DFT results

Crystal; Case; Functional; Remark; Stable charge state q for any E_F in the a-InGaZnO4 gap [e]
carbon substituting for oxygen near the interface of amorphous HfO2 on amorphous InGaZnO4; 6.7 Å into the amorphous InGaZnO4 from interface 1; HISS; "one site in one model; shallow levels aren't counted; includes a wider rearrangement of the stack"; 6